DFT results

H-covered AlN(0001)-2×2 with N adatoms, neutral In atom on Al's site, lateral cell size 1.00 nm² by HSE06-D3(BJ)//r2SCAN+rVV10 (remark: its k-points omit Γ, so the gap may be too wide) → calculated gap of the thin slab with its surface states (with In in the top atomic layer (a covered site)) 4.94 eV, highest occupied level of the slab (with In in the top atomic layer (a covered site), relative to vacuum) -6.71 eV, lowest unoccupied level of the slab (with In in the top atomic layer (a covered site), relative to vacuum) -1.77 eV, calculated gap of the thin slab with its surface states (with In in the top atomic layer (a site that bears an adatom)) 4.29 eV, highest occupied level of the slab (with In in the top atomic layer (a site that bears an adatom), relative to vacuum) -6.54 eV, lowest unoccupied level of the slab (with In in the top atomic layer (a site that bears an adatom), relative to vacuum) -2.24 eV
Si(100)-(2×1):H with one H per dimer atom, etch step H2O2(g) → H2O (near the surface, with no covalent bond to it) + O (on a further Si and its neighbour Si), with the surface's Si-Si parted (the first reaction of H2O2 near the Si-Si dimer bond of (*Si)2(*SiH)SiH; biaxially strained by +2%), 1.23 nm² slab model by HSE06-D3(BJ)//r2SCAN+rVV10 (remark: its k-points omit Γ, so the gap may be too wide) → calculated HOMO–LUMO gap of the thin slab before the step, including surface states 2.08 eV, highest occupied orbital energy of the initial slab on the absolute vacuum scale -5.67 eV, lowest unoccupied orbital energy of the initial slab on the absolute vacuum scale -3.59 eV, calculated band gap of the thin slab at the transition state, including surface states 1.36 eV, calculated bandgap of the thin slab with surface states in the adsorbed-product configuration 2.19 eV
F-terminated α-quartz SiO2(0001) (9.7 F/nm²), etch step (*O)2SiF2 + HF(g) + NH3(g) → (*O)SiF3 + *OH + NH3(g) (HF breaking the Si-O back bond, with NH3 as the proton's relay), 1.44 nm² slab model by r2SCAN+rVV10 (remark: one edge is a state of the slab's back) → calculated HOMO–LUMO gap of the thin slab before the step, including surface states 6.57 eV, calculated band gap E_g of the thin slab after reaction (surface states included, any gas-phase product removed) 6.56 eV
amorphous Si3N4 with NH2 and NH surface densities of 4.3 and 4.3 nm⁻², etch step (*N)3Si(NH2) + HF(g) + NH3(g) → (*N)3SiF + NH3(g) + NH3(g) (HF replacing NH2, with NH3 as the proton's relay), scission of the 1.72 Å bond at the Si with starting Si-N bonds of 1.72, 1.75, 1.77 and 1.77 Å, in-plane cell area 1.16 nm² by HSE06-D3(BJ)//r2SCAN+rVV10 (remark: one patch of a glass that a learned potential made; one site of one small amorphous model; the surface is metastable, as it has a lower form) → calculated HOMO–LUMO gap of the thin slab before the step, including surface states 4.34 eV, highest occupied orbital energy of the initial slab on the absolute vacuum scale -5.17 eV, lowest unoccupied orbital energy of the initial slab on the absolute vacuum scale -0.83 eV
(0001) face of 4H-SiC with one hydrogen atom bonded to every surface silicon atom, etch step (*C)SiH3 + H(g) → *C• + SiH4(g) (H• breaking the last Si-C back bond, from the Si side; once the site has reacted with 2 H2), 0.98 nm² slab model by HSE06-D3(BJ)//r2SCAN+rVV10 (remark: on the hexagonally stacked one of this polytype's two terraces) → calculated HOMO–LUMO gap of the thin slab before the step, including surface states 3.41 eV, highest occupied orbital energy of the initial slab on the absolute vacuum scale -6.41 eV, lowest unoccupied orbital energy of the initial slab on the absolute vacuum scale -3.00 eV
Ge(100)-(2×1) saturated with coadsorbed OH and H (one of each per dimer, OH in a same-side arrangement along the row), etch step (*Ge)2(*GeH)Ge(OH) + HCl(g) → (*Ge)2(*GeH)GeCl + H2O(g) (HCl replacing OH), at the Ge that starts bonded to O at 1.80, Ge at 2.44, Ge at 2.45 and Ge at 2.52 Å, whose 1.80 Å bond breaks, 1.28 nm² cell by HSE06-D3(BJ)//r2SCAN+rVV10 (remark: its k-points omit Γ, so the gap may be too wide; the saddle covers only a later part of the step) → calculated band gap of the thin slab at the transition state, including surface states 1.64 eV
fluorinated monoclinic ZrO2(-111), with 18.0 F per nm², etch step *ZrF4 + HF(g) → *ZrF4-F + H (on 1 O) (HF splitting its H-F bond), at a site with one Zr that starts bonded to O at 1.97, O at 1.99, O at 2.24, F at 2.02, F at 2.07, F at 2.16 and F at 2.36 Å, 1.33 nm² cell by HSE06-D3(BJ)//r2SCAN+rVV10 (remark: the product is barely a minimum; the surface is metastable, as it has a lower form) → calculated bandgap of the thin slab with surface states in the adsorbed-product configuration 5.77 eV
Si0.5Ge0.5(100)(2×1) with two H per dimer (one on each atom), etch step (*Si)GeH3 → *SiH + GeH2(g) (GeH2 leaving; once the site has reacted with 2 H2), cleaving the 1.53 and 2.39 Å bonds of the Ge initially bound to H (1.53, 1.53, 1.54 Å) and Si (2.39 Å), 1.22 nm² slab cell by HSE06-D3(BJ)//r2SCAN+rVV10 (remark: its k-points omit Γ, so the gap may be too wide; one random arrangement of the alloy) → calculated HOMO–LUMO gap of the thin slab before the step, including surface states 2.19 eV, highest occupied orbital energy of the initial slab on the absolute vacuum scale -5.31 eV, lowest unoccupied orbital energy of the initial slab on the absolute vacuum scale -3.12 eV
H-covered Si(001)-2×1, neutral Bi atom on Si's site, 2.36 nm² cell by HSE06-D3(BJ)//r2SCAN+rVV10 (remark: its k-points omit Γ, so the gap may be too wide) → calculated gap of the thin slab with its surface states (with Bi in the top atomic layer, without that site's H) 1.78 eV, highest occupied level of the slab (with Bi in the top atomic layer, without that site's H, relative to vacuum) -5.20 eV, lowest unoccupied level of the slab (with Bi in the top atomic layer, without that site's H, relative to vacuum) -3.42 eV
pristine AlN(11-20), reaction AlCH3(g) → AlCH3* (adsorption of a growth species), lateral cell size 1.07 nm² by HSE06-D3(BJ)//r2SCAN+rVV10 (remark: its k-points omit Γ, so the gap may be too wide) → calculated gap of the thin slab with its surface states (before adsorption) 4.74 eV, highest occupied level of the slab (before adsorption, relative to vacuum) -6.54 eV, lowest unoccupied level of the slab (before adsorption, relative to vacuum) -1.80 eV, calculated gap of the thin slab with its surface states (with the molecule adsorbed) 3.33 eV, highest occupied level of the slab (with the molecule adsorbed, relative to vacuum) -5.28 eV, lowest unoccupied level of the slab (with the molecule adsorbed, relative to vacuum) -1.94 eV